First-principles data

At the r2SCAN+rVV10 level, a free-standing (001) film of 3 cation layers cut from monoclinic (P21/c) ZrO2 (bare) (remark: the same calculation in HSE06 missed its lab check; it may have no barrier to the lower form; only metastable; the k-mesh can miss a band edge) shows an IP (bulk VBM, higher-vacuum-level side) of 7.67 eV and a bulk-referenced ionization potential on the side with the lower vacuum level of 7.44 eV.
According to rev-vdW-DF2//r2SCAN+rVV10, the reaction TiCl4 → TiCl2* + Cl* + Cl* (in which further bonds part too) on bare tungsten(110) (1.13 nm² cell) (remark: not checked against measurements; other bonds change too) has a reaction energy from the separated reactants to the adsorbed products, with the surface annealed of -3.73 eV.
At the RPBE//r2SCAN+rVV10 level, the etch step (*N)2(*NH)Si(NH2) + H2O(g) → (*N)(*NH)Si(NH2)(OH) + *NH (H2O breaking the Si-N back bond (to *N)) on β-Si3N4(0001) with surface densities of 6.0 NH2/nm² and 6.0 NH/nm² (1.50 nm² cell) (remark: not checked against measurements) shows a ΔE_ads before reaction (negative if bound) of -0.19 eV, a reaction energy with the separated reactants as the zero of energy of 1.82 eV and a reaction energy from the separated reactants to the product, at the best site found of 0.41 eV.
According to ωB97M-V/SMD//B3LYP-D4, the splitting of Zn(OH)(H2O)2-OZn(OH)(H2O)2 at the Zn-O linkage by aqueous HBr etchant (cluster model for IGZO, ITO and other In, Ga, Zn or Sn oxides) (3 further explicit waters, etchant at 1 mol/L, its parts already together, a path on which the metal first binds the new group) (remark: this method missed its lab check; the metal has fewer neighbors than in many solids, so may react far more easily than its film; the metal may hold too few waters; ωB97M-V's barriers on metals are below measured ones; forms with a further bridge, which can be much lower, were left out) has a largest free energy barrier at 25 °C measured from the reactants or any preceding minimum of 37.0 kJ mol⁻¹ and a log10(k_Eyring/s⁻¹) per bond at 25 °C with 1 mol/L pre-associated etchant of 6.3.